DFT results

Zn2MgO3 (Cm), Cm chemical order, 39% hetero-pairs by LDA → energy relative to the Cm order with 44% unlike pairs 0.622 meV/atom